Computed values

[r2SCAN with the gap of HSE06, with independent particles] monoclinic Al3BN4 [Cm, No. 8]: k (film, λ = 532 nm) = 0.00, refractive index n of the film at 532 nm = 2.09
[r2SCAN with the gap of HSE06, with independent particles] rhombohedral calcium titanate [R-3, No. 148]: k (film, λ = 532 nm) = 0.00, refractive index n of the film at 532 nm = 2.08
[r2SCAN with the gap of HSE06, with independent particles] orthorhombic lead bismuth niobate [Cmc2_1, No. 36]: k (film, λ = 532 nm) = 0.00, refractive index n of the film at 532 nm = 2.45
[r2SCAN with the gap of HSE06, with independent particles] orthorhombic barium zinc oxysulfide [Cmcm, No. 63]: k (film, λ = 532 nm) = 0.00, refractive index n of the film at 532 nm = 2.22
[r2SCAN with the gap of HSE06, with independent particles] tetragonal copper magnesium tin telluride Cu2MgSnTe4 [I-42m, No. 121]: k (film, λ = 532 nm) = 0.77, refractive index n of the film at 532 nm = 2.74
[r2SCAN with the gap of HSE06, with independent particles] luzonite-type InGa3N4: k (film, λ = 532 nm) = 0.17, refractive index n of the film at 532 nm = 2.61
[r2SCAN with the gap of HSE06, with independent particles] triclinic bismuth tantalum oxide Bi4Ta2O11 [P-1, No. 2]: k (film, λ = 532 nm) = 0.00, refractive index n of the film at 532 nm = 2.42
[r2SCAN with the gap of HSE06, with independent particles] LiBaAs [P-6m2]: k (film, λ = 532 nm) = 0.85, refractive index n of the film at 532 nm = 3.58
[r2SCAN with the gap of HSE06, with independent particles] trigonal potassium aluminum molybdate [P-3m1, No. 164]: k (film, λ = 532 nm) = 0.00, refractive index n of the film at 532 nm = 1.91
[r2SCAN with the gap of HSE06, with independent particles] rhombohedral Rb2Hg(TeO3)2 [R-3m, No. 166]: k (film, λ = 532 nm) = 0.00, refractive index n of the film at 532 nm = 1.92
[r2SCAN with the gap of HSE06, with independent particles] cubic perovskite STO: k (film, λ = 532 nm) = 0.00, refractive index n of the film at 532 nm = 2.34
[r2SCAN with the gap of HSE06, with independent particles] trigonal KNaTeO3 [P-3, No. 147]: k (film, λ = 532 nm) = 0.00, refractive index n of the film at 532 nm = 1.80
[r2SCAN with the gap of HSE06, with independent particles] triclinic LiGeTe2 [P-1, No. 2]: k (film, λ = 532 nm) = 0.58, refractive index n of the film at 532 nm = 3.31
[r2SCAN with the gap of HSE06, with independent particles] triclinic strontium gallium nitride Sr3Ga3N5 [P-1, No. 2]: k (film, λ = 532 nm) = 0.00, refractive index n of the film at 532 nm = 2.46
[r2SCAN with the gap of HSE06, with independent particles] ordered inverse spinel zinc orthotitanate: k (film, λ = 532 nm) = 0.00, refractive index n of the film at 532 nm = 2.17
[r2SCAN with the gap of HSE06, with independent particles] monoclinic NaNb3Te4O16 [P2_1/m, No. 11]: k (film, λ = 532 nm) = 0.00, refractive index n of the film at 532 nm = 2.31